First-principles data

| crystal | symmetry | system | functional | remark | result |
|---|---|---|---|---|---|
| Bi$_2$Zn$_3$S$_2$Cl$_8$ | C2/m, monoclinic | - | PBE+D3 | without LO-TO splitting | highest zone-center phonon 390 cm-1 |
| SnMg$_2$SiO$_6$ | Cm, monoclinic | - | mBJ | - | calculated smallest direct gap 4.038 eV |
| Mn-Co-Ni compound MnCoNi$_6$ | R-3m, rhombohedral | - | DFT (PBE) | doubtful: it includes the strain energy of another functional's geometry | formation energy 0.06 eV/atom |
| ScGaAl$_4$N$_6$ (scandium gallium aluminum nitride) | Cm, monoclinic | with the lattice vectors of ScInAl$_4$N$_6$ | DFT (PBEsol) | - | mean distance to the nearest neighbour 1.938 Å; mean distance from the Ga site to its 4 nearest neighbours 2.005 Å |